Simulation summary

1. G-phase Ti6Ni7Al16, (110) surface plane, outermost layer 2 Ti (out of Ti2Al2), subsurface Ti2Ni3Al8 and, on the other side, outermost layer 2 Al (out of Ti2Al2), subsurface 2 Al: DFT (r2SCAN) surface energy averaged over both terminations 2.00 J m⁻², directionally averaged mean tensile surface stress f 1.9 N/m